DFT results

gaseous 2,4-dimethyl-1,3-pentadiene (Hdmpd), C atom (bonded to 3 H and C; the higher in binding energy of 2 such), free molecule / r²SCAN+rVV10 / bond length C-H 1.09 Å / bond length C-C 1.50 Å
hydroxylated monoclinic HfO₂(1̄11) surface (2.3 terminal OH/nm², 2.3 bridging OH/nm²), C atom (bonded to 3 H and C; one of 3 alike) of intact adsorbed AlEt3, surface coverage 0.76 nm⁻² / r²SCAN+rVV10 (remark: a bond of the surface opens) / bond length C-H 1.09 Å / bond length C-C 1.54 Å / height above the adsorbate-free surface's top heavy atom 2.4 Å
pristine Cu(111), C atom (bonded to H, O and C) of intact adsorbed MeCHO, surface coverage 1.14 nm⁻² / r²SCAN+rVV10 / bond length C-H 1.11 Å / bond length C-O 1.22 Å / bond length C-C 1.48 Å / height above the adsorbate-free surface's top heavy atom 2.9 Å
pristine Rh(111), C atom (in C4H4S; bonded to H, C and S, and to Rh of the surface) of reacted thiophene (rearranged), surface coverage 1.01 nm⁻² / r²SCAN+rVV10 (remark: other products may be lower) / bond length C-H 1.09 Å / bond length C-C 1.46 Å / bond length C-S 1.80 Å / bond length C-Rh (to the surface) 2.06 Å / height above the adsorbate-free surface's top heavy atom 2.1 Å
pristine (0001) facet of α-phase Al₂O₃, C atom (bonded to H, 2 C and Pt; one of 3 alike) of intact adsorbed Pt(MeCp)Me3, surface coverage 0.73 nm⁻² / r²SCAN+rVV10 / bond length C-H 1.08 Å / shortest bond length C-C 1.40 Å / longest bond length C-C 1.44 Å / bond length C-Pt 2.34 Å / height above the adsorbate-free surface's top heavy atom 2.8 Å
pristine AlN (101̄0) facet, C atom (bonded to H and 2 C; one of 3 alike) of intact adsorbed RuCp2, surface coverage 1.08 nm⁻² / r²SCAN+rVV10 (remark: partly dissociated, with a bond stretched by over 18%) / bond length C-H 1.08 Å / shortest bond length C-C 1.40 Å / longest bond length C-C 1.44 Å / height above the adsorbate-free surface's top heavy atom 2.8 Å
β-Si₃N₄(0001) surface with 6.0 NH₂ and 6.0 NH groups per nm², C atom (bonded to 3 H and B; one of 3 alike) of intact adsorbed BMe3, surface coverage 0.67 nm⁻² / r²SCAN+rVV10 / bond length C-H 1.10 Å / bond length C-B 1.61 Å / height above the adsorbate-free surface's top heavy atom 2.0 Å
bare non-crystalline InGaZnO₄, C atom (bonded to 3 H and C; one of 2 alike) of intact adsorbed Ru(EtCp)2, surface coverage 0.86 nm⁻² / r²SCAN+rVV10 (remark: one small patch, and a learned potential made the glass; a bond of the surface opens) / bond length C-H 1.09 Å / bond length C-C 1.52 Å / height above the adsorbate-free surface's top heavy atom 3.3 Å